Computed values

- Te5Se3O16 (space group Pm): LDA mean electron effective mass 0.93 electron masses
- HfMoGe (space group Pnma, no. 62), +1% uniaxial strain along [010]: HISS density of states within about 0.4 eV of the Fermi level 0.285 states/eV per atom, energy relative to the unstrained cell 0.652 meV/atom, uniaxial stress, positive in tension 1.413 GPa